DFT results

We ran HSE06 on BaFeCuGa₅ (C2/m, monoclinic) (remark: doubtful) and found that its BaFe₂Ga₅–BaCu₂Ga₅ mixing energy (Immm endmembers as reference) is -2.834 meV per atom.